At the optPBE-vdW level, a neutral Ru vacancy (V_Ru) (site 2 of 8) in ordered W0.75Mo0.25Ru3 (space group Pmm2) (32 atoms per supercell, pure elements as reference) (remark: doubtful: it includes the strain energy of another functional's geometry) shows an E_f of 2.37 eV.
According to vdW-DF2, a neutral Si vacancy (V_Si) in Hf2TiSi2 (space group P4/mbm) (30 atoms per supercell, pure elements as reference) (remark: doubtful: it includes the strain energy of another functional's geometry) has an E_f of 2.43 eV.
According to TM, a neutral Sr vacancy (site 1 of 3) in BaSr5Mg4 (space group P4/mmm) (40-atom cell, from the pure elements) (remark: doubtful: it includes the strain energy of another functional's geometry) has an E_f of 1.75 eV.
According to MS-PBEl, a neutral As-on-P antisite defect (As_P) (next to 4 Al) in In2Al3P2As3 (space group Imm2) (30 atoms per supercell, pure elements as reference) (remark: doubtful: it includes the strain energy of another functional's geometry) has an E_f of 0.24 eV.
According to PET-OMat-S (machine-learned potential), a neutral Mg vacancy (V_Mg) (site 2 of 3) in Sr2Mg4SnGe3 (space group P-4m2) (30 atoms per supercell, pure elements as reference) has an E_f of 1.83 eV.
According to DFT-HSE06, a neutral Al vacancy (V_Al) in AuCu3-type uranium trialuminide (32-atom simulation cell, U-rich chemical potentials) (remark: doubtful: it includes the strain energy of another functional's geometry) has an E_f of 1.87 eV.
According to MS1, a neutral Pd-on-W antisite in WPd6Zn (space group P4/mmm) (32-atom cell, from the pure elements) (remark: doubtful: it includes the strain energy of another functional's geometry) has an E_f of 0.31 eV.
According to DFT-HSE06, a neutral Pd-on-Y antisite defect (Pd_Y) in YPdGa2 (space group Cmcm) (32 atoms per supercell, pure elements as reference) (remark: doubtful: it includes the strain energy of another functional's geometry) has an E_f of 2.11 eV.
According to DFT-PBEsol, a neutral Sb vacancy (V_Sb) (next to 4 Ga) in ordered Ga0.8Al0.2Sb (space group I-4) (30 atoms per supercell, pure elements as reference) (remark: doubtful) has an E_f of 2.92 eV.
According to DFT (LDA), neutral interstitial F (F_i) in HgMnF6 (space group R-3) (32 atoms per supercell, pure elements as reference) (remark: doubtful: it includes the strain energy of another functional's geometry) has an E_f of 0.63 eV.
According to MACE-MPA-0 (machine-learned potential), neutral interstitial Hf (Hf_i) in VHf3TaS10 (space group P3m1) (45 atoms per supercell, pure elements as reference) (remark: doubtful: it includes the strain energy of another functional's geometry) has an E_f of -1.59 eV.
At the DFT-PBEsol level, neutral interstitial Zn (Zn_i) in LaPt2Zn2 (space group P4/mmm) (30 atoms per supercell, pure elements as reference) shows an E_f of 0.75 eV.
At the BLYP+D3(BJ) level, a neutral Te vacancy (site 2 of 2) in Mg2Cd2SeTe3 (space group Pmm2) (32-atom cell, from the pure elements) (remark: doubtful: it includes the strain energy of another functional's geometry) shows an E_f of 2.84 eV.
According to DFT-PBEsol, a neutral Ca vacancy (V_Ca) in ordered Sr0.5Ca0.5Bi3 (space group P4/mmm) (32 atoms per supercell, pure elements as reference) (remark: doubtful) has an E_f of 2.00 eV.
At the PET-OMAD-S (machine-learned potential) level, a neutral Ge vacancy (V_Ge) in Ca2Pt2Ge (space group Fdd2) (30 atoms per supercell, pure elements as reference) shows an E_f of 2.27 eV.
According to rVV10, a neutral Te vacancy (site 1 of 3) in ScSb3Se3Te3 (space group Cm) (30-atom cell, from the pure elements) has an E_f of 1.45 eV.